According to r2SCAN, tetragonal SnSi₂ (110) (space group I4₁/amd, No. 141) (3.5 Å slab) (remark: doubtful: it includes the strain energy of another functional's geometry) has a surface formation energy of 0.87 J/m2.
According to MACE-MPA-0 (machine-learned potential), neutral interstitial Ga in chalcopyrite CuGaS₂ (32-atom supercell, referenced to the pure elements) has a formation energy E_f of 2.63 eV.
According to WC, triclinic SnGeSi (space group P1, No. 1) (remark: doubtful: the k-points may have missed a band edge, or a crossing of bands) has a calculated E_gap (HOMO-LUMO) of 0.030 eV.
At the PBE level, a neutral vacant K site in tetragonal KMgAs (space group P4/nmm, No. 129) (24-site supercell) (remark: doubtful) shows a cell spin magnetic moment of 0.492 μ_B and a maximum local spin moment of 0.035 μ_B.